DFT (r2SCAN) gives tetragonal CuGaGe2P4 in P-42c, tetragonal a formation energy of -0.25 eV per atom.

DFT (r2SCAN) predicts that monoclinic Li2PoO3 in C2/m, monoclinic has a volume of 11.7 Å³ per atom.

r2SCAN, from the optical spectrum predicts that cubic SrBi7 in Pm-3m, cubic has a plasma energy of the free electrons of 6.48 eV.

hybrid DFT (HSE06) gives scheelite-type NaReO4 a calculated least direct gap of 5.13 eV.

PBEsol, quasi-harmonic to first order predicts that orthorhombic PrMgPdZn3 in Amm2, orthorhombic has a mean linear thermal expansion at 300 K by PBEsol of 16.6 10⁻⁶/K, a mean linear thermal expansion from 300 to 1000 K by PBEsol of 17.3 10⁻⁶/K, a mean Grüneisen parameter at 300 K by PBEsol of 1.86 and a thermal pressure coefficient at 300 K by PBEsol of 4.09 MPa/K.

r2SCAN, of the electrons alone, at long wavelengths predicts that tetragonal Ba2ZrS4 in I4/mmm, tetragonal has a birefringence of 0.136 and a refractive index of 2.535.

DFT (r2SCAN) predicts that monoclinic Ca2ScO3 in C2/m, monoclinic has a least plasma energy over polarisations of 4.17 eV, a share of sunlight that a flat surface absorbs of 40 %, a plasmonic quality −ε1/ε2 at 633 nm of 1.94, a reflectance at 633 nm of 65 %, a transmittance of daylight through a film 10 nm thick of 92 % and a contrast of the reflectance between polarisations at 633 nm of 20 points.

DFT-PBEsol predicts that BaRe2P2 in I4/mmm has a density of 9.59 g/cm³ and a states at Fermi level of 0.71 per eV per atom.

a learned potential, quasi-harmonic to first order, on a structure that the potential relaxed and DFT didn't predicts that cubic Rh3Pb7 in Im-3m, cubic has a mean linear thermal expansion at 300 K by a learned potential of 14.9 10⁻⁶/K, a mean linear thermal expansion from 300 to 1000 K by a learned potential of 15.1 10⁻⁶/K, a mean Grüneisen parameter at 300 K by a learned potential of 2.25, a thermal pressure coefficient at 300 K by a learned potential of 4.02 MPa/K, a thermal expansion along a at 300 K by a learned potential of 14.9 10⁻⁶/K and a thermal expansion along b at 300 K by a learned potential of 14.9 10⁻⁶/K.

DFT (r2SCAN) predicts that cubic TaOsSb in F-43m, cubic has a density of 13.78 g/cm³, an energy above competing phases of -77 meV/atom and a cohesive energy of 6.49 eV/atom.

DFT (r2SCAN) predicts that monoclinic Na2MgSiS4 in Pc, monoclinic has a formation energy of -1.29 eV per atom.

r2SCAN+rVV10 gives trigonal Ti7C4O4 in P3m1, trigonal a density of 4.80 g/cm³, an energy above competing phases of 92 meV/atom, a cohesive energy of 7.06 eV/atom and a states at Fermi level of 0.35 per eV per atom.

DFT (r2SCAN) gives cubic In2SiF6 in Fm-3m, cubic a change of the mean refractive index with pressure of 27.31 10⁻³ per GPa, a largest stress-optic coefficient of 48.61 per TPa, a largest acousto-optic figure of merit for longitudinal sound of 46.67 10⁻¹⁵ s³/kg and a largest Brillouin figure n⁷p²/ρv of 341.9 10⁻⁹ m² s/kg.

DFT (r2SCAN) predicts that rhombohedral Lu2Mn3Al in R-3m, rhombohedral has a largest atomic moment of 3.73 μB, a magnetisation of 0.00 T, a size of the spin polarisation at Fermi level of 0.0 % and a lead of parallel spins over the best other order of -144 meV per magnetic atom.

DFT (r2SCAN) gives cubic LiTiPdTl in F-43m, cubic a volume of 16.2 Å³ per atom.

DFT (r2SCAN) gives monoclinic Ti2O3S in C2, monoclinic a formation energy of -2.84 eV per atom.

r2SCAN, static, by perturbation theory gives monoclinic TlVTeO5 in Cc, monoclinic a powder-averaged static d of 12.90 pm/V and a largest static d for like polarisations of 20.82 pm/V.

DFT (r2SCAN) gives tetragonal Rb3AuSiF6 in P4/mbm, tetragonal a volume of 20.8 Å³ per atom.

a calculation of effective masses (r2SCAN on HSE06+D3's structure, without spin-orbit coupling) predicts that In3AsSe2S in R3m has a mean hole mass of 0.73 mₑ, a density-of-states mass of the electrons of 0.10 mₑ, an electron mass in the lightest direction of 0.11 mₑ, an electron mass in the heaviest direction of 0.12 mₑ, an electrons' distance to the next band at their edge of 1.63 eV and a density-of-states mass of the holes of 1.91 mₑ.

hybrid DFT (HSE06) predicts that rhombohedral GaAlO3 in R-3, rhombohedral has a volume of 9.0 Å³ per atom.

r2SCAN+rVV10 gives cubic LiMnSb in F-43m, cubic a density-of-states mass of the electrons of 0.80 mₑ, an electron mass in the lightest direction of 0.79 mₑ, an electron mass in the heaviest direction of 0.79 mₑ, an electrons' distance to the next band at their edge of 0.43 eV, a density-of-states mass of the holes of 1.43 mₑ and a hole mass in the lightest direction of 1.27 mₑ.

DFT (r2SCAN) gives LaLuPd2Si6 in P4mm a formation energy of -0.61 eV per atom.

phonons alone in r2SCAN, at 300 K predicts that Sc3N2S in P63/mmc has a mean free path of electrons at 300 K in r2SCAN of 12.6 nm.

r2SCAN, from the Fermi surface gives AuSe6Br2 in P-1 a mean plasma frequency of 1.81 eV.